Computed values

## hexagonal MoS$_2$(0001)/α-Ge$_3$N$_4$(10$\bar{1}$0) heterojunction
r2SCAN+rVV10 with HSE06 band edges results
valence band offset E$_v$(film) − E$_v$(substrate): 0.01 eV
conduction band offset E$_c$(film) − E$_c$(substrate): -2.37 eV

## t-HfO$_2$(101)/tetragonal La$_2$O$_2$Te(101) heterojunction
r2SCAN+rVV10 with HSE06 band edges results
valence band offset E$_v$(film) − E$_v$(substrate): -4.23 eV
conduction band offset E$_c$(film) − E$_c$(substrate): -0.55 eV

## rhombohedral InGaZnO$_4$(11$\bar{2}$0)/rhombohedral Ca$_2$AsI(0001) heterojunction
r2SCAN+rVV10 with HSE06 band edges results
valence band offset E$_v$(film) − E$_v$(substrate): -1.23 eV
conduction band offset E$_c$(film) − E$_c$(substrate): -0.34 eV

## spinel MgSc$_2$S$_4$(110)/cuprite Cu$_2$O(110) heterojunction
r2SCAN+rVV10 with HSE06 band edges results
valence band offset E$_v$(film) − E$_v$(substrate): -1.11 eV
conduction band offset E$_c$(film) − E$_c$(substrate): -0.46 eV

## tetragonal Ga$_2$AsP(001) [zincblende (100)]/trigonal SrMg$_2$Sb$_2$(0001) heterojunction
r2SCAN+rVV10 with HSE06 band edges results
valence band offset E$_v$(film) − E$_v$(substrate): -0.18 eV
conduction band offset E$_c$(film) − E$_c$(substrate): 0.29 eV

## Pmc21 ScAlN2(010) [wurtzite (10-10)] on Pna21 MgSiN2(100)
r2SCAN+rVV10 with HSE06 band edges results
valence band offset E$_v$(film) − E$_v$(substrate): -0.03 eV
conduction band offset E$_c$(film) − E$_c$(substrate): -1.41 eV

## tetragonal Pb$_2$ZrTiO$_6$(110) [perovskite (100)]/hexagonal Na$_3$P(0001) heterojunction
r2SCAN+rVV10 with HSE06 band edges results
valence band offset E$_v$(film) − E$_v$(substrate): -2.09 eV

## orthorhombic InGaN$_2$(010) [wurtzite (10-10)]/tetragonal Tb$_2$O$_2$Te(101) heterojunction
r2SCAN+rVV10 with HSE06 band edges results
remark: 4f levels left out
valence band offset E$_v$(film) − E$_v$(substrate): -1.26 eV
conduction band offset E$_c$(film) − E$_c$(substrate): -1.43 eV

## rhombohedral RbHoSe$_2$(0001)/hexagonal CdSe(10$\bar{1}$0) heterojunction
r2SCAN+rVV10 with HSE06 band edges results
remark: 4f levels left out
valence band offset E$_v$(film) − E$_v$(substrate): 1.80 eV
conduction band offset E$_c$(film) − E$_c$(substrate): 2.90 eV

## tetragonal CdSiAs$_2$(110)/trigonal CaCd$_2$P$_2$(10$\bar{1}$1) heterojunction
r2SCAN+rVV10 with HSE06 band edges results
valence band offset E$_v$(film) − E$_v$(substrate): -0.13 eV
conduction band offset E$_c$(film) − E$_c$(substrate): -0.30 eV

## monoclinic ZrSe$_3$(001)/orthorhombic CdP$_2$(100) heterojunction
r2SCAN+rVV10 with HSE06 band edges results
valence band offset E$_v$(film) − E$_v$(substrate): -0.57 eV
conduction band offset E$_c$(film) − E$_c$(substrate): -1.74 eV

## t-HfO$_2$(100)/cubic ZnS(100) heterojunction
r2SCAN+rVV10 with HSE06 band edges results
valence band offset E$_v$(film) − E$_v$(substrate): -2.04 eV
conduction band offset E$_c$(film) − E$_c$(substrate): 0.86 eV

## orthorhombic Cs$_2$P$_3$(100)/cubic GeTe(110) heterojunction
r2SCAN+rVV10 with HSE06 band edges results
valence band offset E$_v$(film) − E$_v$(substrate): -0.18 eV
conduction band offset E$_c$(film) − E$_c$(substrate): 0.93 eV

## M-LiTa$_3$O$_8$(010)/hexagonal AlN(10$\bar{1}$0) heterojunction
r2SCAN+rVV10 with HSE06 band edges results
valence band offset E$_v$(film) − E$_v$(substrate): -2.26 eV
conduction band offset E$_c$(film) − E$_c$(substrate): -3.00 eV

## I-42d CuInTe2(103) on I-42d AgInSe2(103)
r2SCAN+rVV10 with HSE06 band edges results
remark: not checked against measurements
valence band offset E$_v$(film) − E$_v$(substrate): 0.62 eV
conduction band offset E$_c$(film) − E$_c$(substrate): 0.57 eV

## monoclinic As$_2$Te$_3$(001)/scheelite ZrGeO$_4$(103) heterojunction
r2SCAN+rVV10 with HSE06 band edges results
valence band offset E$_v$(film) − E$_v$(substrate): 3.24 eV
conduction band offset E$_c$(film) − E$_c$(substrate): -1.92 eV

## cubic CrN(100)/tetragonal Ga$_2$AsP(100) [zincblende (110)] heterojunction
r2SCAN+rVV10 with HSE06 band edges results
valence band offset E$_v$(film) − E$_v$(substrate): -0.40 eV
conduction band offset E$_c$(film) − E$_c$(substrate): -0.54 eV

## C-type Gd$_2$O$_3$(110)/cubic InP(110) heterojunction
r2SCAN+rVV10 with HSE06 band edges results
remark: 4f levels left out
valence band offset E$_v$(film) − E$_v$(substrate): -1.89 eV
conduction band offset E$_c$(film) − E$_c$(substrate): 2.12 eV

## cubic ZnSe(110)/cubic AlAs(110) heterojunction
hybrid DFT (HSE06) results
valence band offset E$_v$(film) − E$_v$(substrate): -0.62 eV
expt.: the interface of AlAs with ZnSe: valence band offset 0.2 eV (in size, (001) face, Se-rich interface)

## trigonal Te(10$\bar{1}$0)/rhombohedral Al$_4$C$_3$(0001) heterojunction
r2SCAN+rVV10 with HSE06 band edges results
valence band offset E$_v$(film) − E$_v$(substrate): 0.17 eV
conduction band offset E$_c$(film) − E$_c$(substrate): -1.57 eV

## P4/nmm LaCuOS(101) on P-3m1 SrMg2Sb2(0001)
r2SCAN+rVV10 with HSE06 band edges results
valence band offset E$_v$(film) − E$_v$(substrate): -1.22 eV
conduction band offset E$_c$(film) − E$_c$(substrate): 0.35 eV

## rhombohedral SbI$_3$(10$\bar{1}$1)/tetragonal CaO$_2$(001) heterojunction
r2SCAN+rVV10 with HSE06 band edges results
valence band offset E$_v$(film) − E$_v$(substrate): 0.27 eV
conduction band offset E$_c$(film) − E$_c$(substrate): -2.65 eV

## orthorhombic KO(110)/zircon-type ThSiO$_4$(100) heterojunction
r2SCAN+rVV10 with HSE06 band edges results
valence band offset E$_v$(film) − E$_v$(substrate): 1.46 eV
conduction band offset E$_c$(film) − E$_c$(substrate): -1.11 eV

## thortveitite-type In$_2$Si$_2$O$_7$(010)/hexagonal CdSe(10$\bar{1}$0) heterojunction
r2SCAN+rVV10 with HSE06 band edges results
valence band offset E$_v$(film) − E$_v$(substrate): -2.19 eV
conduction band offset E$_c$(film) − E$_c$(substrate): 1.14 eV